| Formula | Space group | System | Theory | ΔE for the lowest-energy Cu↔Ge site swap [eV] |
|---|---|---|---|---|
| tetragonal Cu2BeGeS4 | I-4 | elements: Cu and Ge | DFT-r2SCAN | 2.83 |